Simulation summary

DFT (r2SCAN) gives Ge2ZrTiO6 (Pmm2) an electron effective mass m* of 0.44 m0. DFT (PBEsol) predicts that ordered K0.5Na0.5Br (P-3m1) has an electron effective mass m* of 0.34 m0. LAK gives SnPtS2Se2 (Pm) an electron effective mass m* of 0.70 m0. DFT (PBEsol) gives In2GeHfO7 (Cm) (+3% biaxial strain in the (001) plane) an electron effective mass m* of 0.36 m0. DFT (PBEsol) gives Y2Hf2O5Se2 (I4/mmm) (at 4 GPa) an electron effective mass m* of 0.55 m0. optB88-vdW gives Cs2Pb2Cl3Br3 (P-4m2) (-1% equibiaxial strain in (001)) an electron effective mass m* of 0.24 m0. LAK predicts that TlNbS3 (Pnma) has an electron effective mass m* of 0.83 m0. DFT (PBE) gives ordered Sc0.5Al0.5N (P-6m2) an electron effective mass m* of 0.26 m0.